Computed values

* NH3* + O* → NH2* + OH* on Si/Ti-terminated C54-type TiSi2(131) (a < b < c setting): RPBE//rev-vdW-DF2 activation barrier from the separately adsorbed reactants 1.32 eV
* monoclinic (P21/c) Hf0.5Zr0.5O2 with Mg on 3.12% of the cation sites and W on 3.12% of the cation sites, stress-free, one quasi-random Hf15Zr15MgWO64 cell: DFT-LDA (remark: not checked against measurements) energy relative to the polar Pca21 phase -41.9 meV per formula unit
* Si(100)-(2×1), with one H on each dimer atom, reaction Si-H* + Al(iBu)3 → Si-Al(iBu)2* + isobutane (ligand exchange on a hydrogen-ended surface), 1.18 nm² cell: r²SCAN+rVV10 (remark: not checked against measurements; crowded by its periodic images) activation barrier (from the adsorbed state) 0.90 eV, transition-state energy (relative to the separated reactants) 0.05 eV, reverse barrier (from the adsorbed products) 1.33 eV, overall barrier (largest rise from any state to a later one, desorption included) 0.90 eV
* the gas-phase protolysis W(OH)3Cl2 + H2O → W(OH)4Cl + HCl: ωB97X-D3(BJ) W-O distance (new bond in the first product) 1.89 Å, W-O Mayer bond order (new bond in the first product) 1.18, Hirshfeld charge on the W in the first product 0.77 e, H-Cl distance (new bond in the second product) 1.28 Å, H-Cl Mayer bond order (new bond in the second product) 0.99
* Sr-doped polar orthorhombic Hf0.5Zr0.5O2 (Pca2₁) with Sr on 3.12% of cation sites and charge-compensating vacancies on 1.56% of O sites, film orientation (001), biaxial strain -2%, one Zr16Hf15SrO63 SQS, switching path: uniform, via tetragonal: r²SCAN+rVV10 (remark: not checked against measurements) switching barrier 57.2 meV per formula unit, energy of the reversed state relative to the start, with the dopants left in place 36.6 meV per formula unit, spontaneous polarization (half the charge switched along c) 53.4 μC/cm²
* Cr at the Cu(111)/TaN(0001) coincidence interface with N-terminated WC-type TaN, 1 solute per 0.66 nm², 4:3 surface unit cell match, twist angle 30°, TaN strain -0.6% and -0.6%: r²SCAN (remark: not checked against measurements; an idealized interface, with no sites tried inside the TaN; the two sides sheared, so it depends on the coverage) segregation energy from a substitutional site in bulk Cu (negative if bound) (most stable site) -1.31 eV
* amorphous Ga-Zn mixed oxide with a molar Ga-to-Zn ratio of 2:1, Ga atom (bonded to 4 O; 3.70 Å from the defect) at an O vacancy holding one H (charge -1; as H on metal; the missing O was bonded to 3 Ga; nearest metals Ga at 1.6 Å, Ga at 1.7 Å, Ga at 2.2 Å, Zn at 3.3 Å and Ga at 3.5 Å): r²SCAN (remark: such values missed their lab check; a learned potential made the glass; metals trap two of the electrons) quadrupole coupling C_Q of ⁷¹Ga 19.9 MHz, field-gradient asymmetry η 0.39
* chd adsorbed on Ru(0001) precovered with 1.9 chd per nm², 1.59 nm² cell, chd: 1,3-cyclohexadiene: r²SCAN+rVV10//rev-vdW-DF2 (remark: the same calculation in rev-vdW-DF2 missed its lab check on clean surfaces; the clean surface's cell may differ in width) change in adsorption energy from the clean surface (positive if weaker) 0.59 eV
* amorphous Ga-Zn mixed oxide with a molar Ga-to-Zn ratio of 1:5, Zn atom (bonded to 4 O; 2.69 Å from the defect) at interstitial H (charge -1; as a hydroxyl; nearest metals Zn at 2.4 Å, Zn at 2.6 Å, Zn at 2.7 Å, Zn at 2.7 Å and Zn at 2.7 Å): r²SCAN (remark: not checked against measurements; a learned potential made the glass; metals trap two of the electrons, and in HSE06 such forms are almost never as stable as charge +1; includes a lasting rearrangement of the glass; without the cell's charged background, about 0.2 eV higher per unit of positive charge; with the core hole its sign may differ) initial-state Zn 1s binding-energy shift (relative to its element's mean in the defect-free film) -0.18 eV, initial-state Zn 1s binding-energy shift (relative to the same atom without the defect) -0.15 eV
* amorphous SiO2 with 4.1 OH/nm², band of the O-H stretch of hydrogen-bonded OH bonded to Hf (one mode per cell) at the reacting site before the step O-H* + O-Hf(OH)3* → (O)2Hf(OH)2* + H2O (earlier: HfCl4 binds at O-H and loses Cl as HCl, then H2O replaces the grafted group's Cl with OH, releasing HCl (three times)), simulation cell of 1.5 nm²: rev-vdW-DF2 (remark: one small patch, and a learned potential made the glass) mean length of the stretching bonds 0.974 Å
* Rh (Fm-3m), unsupported (100) film with a thickness of 1.14 nm, made, slab of 6 atomic layers, ordered Cl adlayer (6.9 atoms/nm²) on the top surface, 300 K, transport along [001]: PBEsol on rescaled r²SCAN geometries (remark: not checked against measurements; functionals differ widely on its moments) ballistic conductance per width 22.4 G₀/nm, ballistic conductance per cross-sectional area 1.53 ×10¹⁵ S/m², ratio to the bulk's ballistic conductance per area 0.639, ratio to the bulk's conductivity (at the same constant relaxation time) 0.386, ratio to the clean film's ballistic conductance (along the same crystal direction) 0.794
* decomposition of CH3CH2OH* to CH2CH2OH* + H* over Ir(111) in the presence of coadsorbed cyclopentadienyl (Cp) at 1.9 nm⁻², A = 1.61 nm²: optB88-vdW//rev-vdW-DF2 (remark: the same calculation in rev-vdW-DF2 missed its lab check on clean surfaces' barriers; the layer has a lower arrangement that the search missed) activation barrier from the adsorbed reactant 0.95 eV, reverse activation barrier from the separately adsorbed products 1.03 eV